{"compound": "Ni2Pd3PtSi3", "space_group": "Amm2", "method": "WC", "density of states within about 0.2 eV of the Fermi level [states/eV per atom]": 0.242}